DFT results

| Crystal | Symmetry | Case | Method | Remark | Surface energy [J/m2] |
|---|---|---|---|---|---|
| tantalum vanadium carbide TaV5C6 | C2/m | (010) face, slab thickness = 4.4 Å | DFT-HSE06 | doubtful: it includes the strain energy of another functional's geometry | 3.42 |
| Mg-La-Ag compound Mg5LaAg4 | P4/mmm | (101) face, slab thickness = 9.7 Å | r2SCAN+D3(BJ)+SOC | doubtful: it includes the strain energy of another functional's geometry | 1.23 |
| Rh-Al compound Rh7Al3 | C2/m | (100) face, slab thickness = 12.8 Å | AM05 | doubtful: it includes the strain energy of another functional's geometry | 2.49 |
| lithium barium indium chloride LiBaInCl6 | P312 | (11-20) face, slab thickness = 6.6 Å | PET-MAD-S 1.6 (machine-learned potential) | - | 0.17 |
| Au-Cu compound AuCu5 | P-62m | (10-10) face, slab thickness = 7.8 Å | DFT-HSE06 | doubtful: it includes the strain energy of another functional's geometry | 1.40 |
| strontium rhodium arsenide SrRh2As2 | P21/c | (001) face, slab thickness = 4.2 Å | DFT-r2SCAN | - | 0.96 |
| V-Pd-Au compound VPd5Au2 | I4/mmm | (100) face, slab thickness = 3.9 Å | DFT-HSE06 | doubtful: it includes the strain energy of another functional's geometry | 1.36 |
| ZrTiCu | P4/nmm | (100) surface, 7.6 Å film | DFT (LDA) | doubtful: it includes the strain energy of another functional's geometry | 2.28 |
| potassium nickel fluoride K2NiF6 | Fm-3m | (110) face, slab thickness = 11.4 Å | MACE-MPA-0 (machine-learned potential) | - | 0.31 |
| Ag2Cu2In | R-3m | (11-20) surface, 10.1 Å film | r2SCAN+D4 | doubtful: it includes the strain energy of another functional's geometry | 0.81 |
| Ga5P2As2Sb | C2 | (100) surface, 8.9 Å film | HISS | doubtful: it includes the strain energy of another functional's geometry | 1.16 |
| Ta-W compound Ta5W3 | P4/mmm | (110) face, slab thickness = 4.6 Å | DFT-HSE06 | doubtful: it includes the strain energy of another functional's geometry | 2.99 |
| SrPS4(110) surface | P-1 | slab thickness = 10.8 Å | DFT-PBEsol | - | 0.05 |
| rubidium gold silicide RbAu3Si | R3m | (11-20) face, slab thickness = 13.6 Å | SevenNet-0 (machine-learned potential) | - | 0.39 |
| BaScAuTe3 | Cmcm | (110) surface, 12.5 Å film | BEEF-vdW | doubtful: it includes the strain energy of another functional's geometry | 0.32 |
| MgHgBeS3 | P3m1 | (11-20) surface, 7.7 Å film | PBEsol+D3 | doubtful: it includes the strain energy of another functional's geometry | 0.47 |